Simulation summary

When AlY₃N₄ (No. 166) (constrained to the Y₃ScN₄ lattice) is calculated with DFT-PBE, the mean nearest-neighbor separation is 2.387 angstrom and the ⟨d_NN⟩ (Al site, 6-fold coordination) is 2.283 angstrom. When a sheet of BiSbTe₃ (in-plane ε_xx = ε_yy = -0.75%) is calculated with DFT-PBEsol, the mean nearest-neighbor separation is 3.018 angstrom, the thickness between the outermost atoms is 7.527 angstrom, the shortest Sb nearest-neighbour distance is 2.958 angstrom and the distance from Sb to its farthest first-shell neighbor is 3.172 angstrom. We ran DFT-PBEsol on NbSiC2 (P3m1) (+1.5% uniaxial strain along [1-100], other dimensions held) and found that its mean nearest-neighbor separation is 1.963 angstrom, its shortest Nb nearest-neighbour distance is 2.040 angstrom and its distance from Nb to its farthest first-shell neighbor is 2.166 angstrom. When FeB-type TiSi (No. 62) (+2.25% biaxial strain in (001), no Poisson relaxation) is calculated with DFT-r2SCAN, the mean nearest-neighbor separation is 2.504 angstrom, the shortest Si nearest-neighbour distance is 2.426 angstrom and the distance from Si to its farthest first-shell neighbor is 2.786 angstrom. When BiVN2F2 (Cmmm) (+2.25% shear strain between [001] and [100]) is calculated with DFT-PBE, the mean nearest-neighbor separation is 1.999 angstrom, the shortest F nearest-neighbour distance is 2.111 angstrom and the distance from F to its farthest first-shell neighbor is 2.111 angstrom. When ScIn₃O₆ (No. 146) (constrained to the In₃GaO₆ lattice) is calculated with DFT-PBE, the mean nearest-neighbor separation is 2.097 angstrom and the ⟨d_NN⟩ (Sc site, 6-fold coordination) is 2.123 angstrom. We ran DFT-PBE on Tl₃SbTe₃ (No. 160) (sheared by +4.5% between the [11̄00] and [0001] axes) and found that its mean nearest-neighbor separation is 3.050 angstrom, its shortest Sb nearest-neighbour distance is 2.831 angstrom and its distance from Sb to its farthest first-shell neighbor is 2.831 angstrom. When WTiO4 (Cmmm) (-1.5% biaxial strain in the (100) plane, other dimensions held) is calculated with DFT-PBEsol, the mean nearest-neighbor separation is 1.946 angstrom, the shortest O nearest-neighbour distance is 1.943 angstrom and the distance from O to its farthest first-shell neighbor is 1.994 angstrom. We ran DFT-PBE on In₅P₄As (No. 119) (+1.5% biaxial strain in (001), no Poisson relaxation) and found that its mean nearest-neighbor separation is 2.620 angstrom, its shortest In nearest-neighbour distance is 2.613 angstrom and its distance from In to its farthest first-shell neighbor is 2.676 angstrom. We ran DFT-PBE on TiAl₂SrO₆ (No. 123) (constrained to the SrAl₂ZrO₆ lattice) and found that its mean nearest-neighbor separation is 1.990 angstrom and its ⟨d_NN⟩ (Ti site, 12-fold coordination) is 2.512 angstrom. We ran DFT-PBEsol on Fe2CoPt (Cmcm) (+4.5% shear strain between [010] and [100]) and found that its mean nearest-neighbor separation is 2.415 angstrom, its shortest Pt nearest-neighbour distance is 2.490 angstrom and its distance from Pt to its farthest first-shell neighbor is 2.933 angstrom. We ran DFT-PBE on BaBPF₁₀ (No. 189) (+1.5% biaxial strain in (0001), no Poisson relaxation) and found that its mean nearest-neighbor separation is 1.637 angstrom, its shortest Ba nearest-neighbour distance is 2.696 angstrom and its distance from Ba to its farthest first-shell neighbor is 3.075 angstrom. When SrFCl (P4/nmm) (on the lattice of SrFBr) is calculated with DFT-PBE, the mean nearest-neighbor separation is 2.771 angstrom and the ⟨d_NN⟩ (Cl site, 13-fold coordination) is 3.476 angstrom. When MnFeAl2Sn2 (P-4m2) (-3.6% biaxial strain in the (001) plane, other dimensions held) is calculated with DFT-PBEsol, the mean nearest-neighbor separation is 2.533 angstrom, the shortest Sn nearest-neighbour distance is 2.655 angstrom and the distance from Sn to its farthest first-shell neighbor is 3.283 angstrom. When AlAgCoTi (No. 99) (-3.6% biaxial strain in (001), no Poisson relaxation) is calculated with DFT-PBEsol, the mean nearest-neighbor separation is 2.493 angstrom, the shortest Al nearest-neighbour distance is 2.398 angstrom and the distance from Al to its farthest first-shell neighbor is 2.961 angstrom. When tetragonal SrSnO3 (I4/mcm) (+2.25% uniaxial strain along [001], other dimensions held) is calculated with DFT-PBEsol, the mean nearest-neighbor separation is 2.179 angstrom, the shortest O nearest-neighbour distance is 2.060 angstrom and the distance from O to its farthest first-shell neighbor is 2.110 angstrom. We ran DFT (LDA) on Al₄InAs₄Sb (No. 44) (uniaxially strained by +2.4% along [100], zero transverse strain) and found that its mean nearest-neighbor separation is 2.508 angstrom, its shortest Al nearest-neighbour distance is 2.469 angstrom and its distance from Al to its farthest first-shell neighbor is 2.636 angstrom. When TiMo₂N₃ (No. 10) (constrained to the Zr₂TiN₃ lattice) is calculated with DFT-PBE, the mean nearest-neighbor separation is 2.128 angstrom and the ⟨d_NN⟩ (Mo site, 6-fold coordination) is 2.264 angstrom. We ran DFT-PBEsol on Al₂CuPd₄Li (No. 166) (constrained to the LiPd₄AgAl₂ lattice) and found that its mean nearest-neighbor separation is 2.624 angstrom and its ⟨d_NN⟩ (Cu site, 14-fold coordination) is 2.806 angstrom. We ran DFT-PBE on NbTiGe₂ (No. 25) (constrained to the TiVGe₂ lattice) and found that its mean nearest-neighbor separation is 2.663 angstrom and its ⟨d_NN⟩ (Nb site, 12-fold coordination) is 2.811 angstrom. We ran DFT-PBE on ZnMgTe₂ (No. 156) (constrained to the CdZnTe₂ lattice) and found that its mean nearest-neighbor separation is 2.742 angstrom and its ⟨d_NN⟩ (Mg site, 4-fold coordination) is 2.813 angstrom. We ran DFT-PBEsol on NbHf₃ (No. 25) (constrained to the Hf₃Zr lattice) and found that its mean nearest-neighbor separation is 3.073 angstrom and its ⟨d_NN⟩ (Nb site, 12-fold coordination) is 3.131 angstrom. We ran r²SCAN+D3(BJ) on AsSI (Pnma) (+2% biaxial strain in the (001) plane, other dimensions held) and found that its mean nearest-neighbor separation is 2.483 angstrom, its shortest As nearest-neighbour distance is 2.257 angstrom and its distance from As to its farthest first-shell neighbor is 2.575 angstrom. We ran rev-vdW-DF2 on PtSn₂Hf₂S₁₀ (No. 156) (constrained to the Hf₂Sn₂PtSe₁₀ lattice) and found that its mean nearest-neighbor separation is 2.576 angstrom and its ⟨d_NN⟩ (S site, 3-fold coordination) is 2.576 angstrom.